Computed values

Er-doped anatase TiO₂ with 2 Er substituting for Ti and 1 oxygen vacancy per 8 formula units, lowest in energy of the arrangements tried, cell shape and volume relaxed, space group P1, parent anatase cell axes with a ≤ b / DFT-PBEsol (remark: not checked against measurements; the anatase cell is probably only metastable) / average a-axis dynamical effective charge of erbium: 4.26 e / average Er Born charge Z* parallel to b: 3.90 e / average Born effective charge of Er along the c axis: 4.32 e / average a-axis dynamical effective charge of titanium: 5.09 e / average Ti Born charge Z* parallel to b: 4.98 e / average Born effective charge of Ti along the c axis: 5.05 e